Simulation summary

isolated slab with 6 metal-atom layers built from bulk P21/c ZrO2 in the (001) orientation, 1 Zn_Zr and 1 V_O in a bare 2×1 cell of 54 Å², dopants in the first subsurface cation layer | one-shot HSE06 on r²SCAN+rVV10 orbitals and geometries (remark: the same calculation in r2SCAN+rVV10 missed its lab check; the doped film is only metastable with the dopants in the middle) | E_seg (vs. film center, < 0 favorable): -0.681 eV per Zn